Q: What does a mean-field microkinetic model on rev-vdW-DF2 (worse than guessing on published processes) give for thermal ALD of TiSi2 on Si/Ti-terminated C54-TiSi2(131) (axes a < b < c) from Ti(N(CH3)2)2Cl2, then SiH4 (doses: 10 Pa for 2 s then 100 Pa for 10 s, with 5 s purges) (remark: this model missed its lab check; growth from the precursor alone may be false; the model has no sink for the precursor's carbon, so any that stays limits growth; saturation is unsure, as dense layers rebuild the surface; no growth of TiSi2, with solid C favoured; that may be false, as this functional puts deposition too far uphill)?
A: The net Si GPC at 300 °C is 0.047 atoms/nm² and the net Ti GPC at 300 °C is 0.023 atoms/nm².